DFT results

r2SCAN gives BaYPd2Ga2 in P-3m1 an interband imaginary permittivity ε″ at 3 eV of 6.4 and an interband imaginary permittivity ε″ at 5 eV of 5.2.
r2SCAN gives Mg2Pd5Zn5 in C2/m an interband imaginary permittivity ε″ at 3 eV of 7.9 and an interband imaginary permittivity ε″ at 5 eV of 5.6.
r2SCAN predicts that SrIrSi2 in Cmcm has an interband imaginary permittivity ε″ at 0.5 eV of 45, an interband imaginary permittivity ε″ at 0.75 eV of 30, an interband imaginary permittivity ε″ at 1 eV of 21, an interband imaginary permittivity ε″ at 1.25 eV of 19, an interband imaginary permittivity ε″ at 1.5 eV of 14 and an interband imaginary permittivity ε″ at 2 eV of 9.7.
r2SCAN predicts that CaCu2Ge in P6_3/mmc has an interband imaginary permittivity ε″ at 3 eV of 9.6 and an interband imaginary permittivity ε″ at 5 eV of 5.5.
r²SCAN+U predicts that A-site-ordered perovskite CaCu3Fe4O12 in Im-3 has an interband imaginary permittivity ε″ at 0.5 eV of 14, an interband imaginary permittivity ε″ at 0.75 eV of 8.3, an interband imaginary permittivity ε″ at 1 eV of 10, an interband imaginary permittivity ε″ at 1.25 eV of 11, an interband imaginary permittivity ε″ at 1.5 eV of 8.2 and an interband imaginary permittivity ε″ at 2 eV of 6.5.
r2SCAN gives Y2PO in Pmmn an interband imaginary permittivity ε″ at 0.5 eV of 2.0, an interband imaginary permittivity ε″ at 0.75 eV of 1.9, an interband imaginary permittivity ε″ at 1 eV of 8.5, an interband imaginary permittivity ε″ at 1.25 eV of 13, an interband imaginary permittivity ε″ at 1.5 eV of 6.7 and an interband imaginary permittivity ε″ at 2 eV of 3.0.
r2SCAN predicts that Sc3IrGa5 in P-62m has an interband imaginary permittivity ε″ at 0.5 eV of 50, an interband imaginary permittivity ε″ at 0.75 eV of 32, an interband imaginary permittivity ε″ at 1 eV of 29, an interband imaginary permittivity ε″ at 1.25 eV of 22, an interband imaginary permittivity ε″ at 1.5 eV of 17 and an interband imaginary permittivity ε″ at 2 eV of 21.
r2SCAN gives Hf2Ni9Sn in P4/mmm an interband imaginary permittivity ε″ at 3 eV of 17 and an interband imaginary permittivity ε″ at 5 eV of 8.5.